Calculated properties

Sc6In2N (space group Fm-3m), (111) facet, 10.3 Å thick; r2SCAN; work function Φ: 3.9 eV
AlSiCN (space group P3m1); MACE-MPA-0+D3(BJ) (machine-learned potential); bulk modulus B_0: 216 GPa
Rb2BaCd2Se2S2 (space group Cm); PBEsol; mixing enthalpy with respect to C2/m Rb2BaCd2Se4 and C2/m Rb2BaCd2S4: 2.374 meV/atom
Au2Sn (space group I4/mmm), (101) facet, 17.0 Å thick; r2SCAN+SOC (remark: doubtful: it includes the strain energy of another functional's geometry); surface formation energy: 0.6 J m⁻²
AgCdInS3 (space group Cm), (010) surface, 4.1 Å film; HISS (remark: doubtful: it includes the strain energy of another functional's geometry); surface formation energy: 0.3 J m⁻²
MgTi2C (space group R3m), nitrogen incorporated on the carbon sublattice (N(C)), on 1 of 7 sublattice sites; PBEsol; substitution energy: -2.2 eV
NbFeP (space group Pnma), (010) surface, 7.1 Å film; PBEsol; calculated VBM–CBM gap: 0.0 eV
yttrium niobate (space group P2/c); BLYP; conduction-band effective mass: 1.89 m0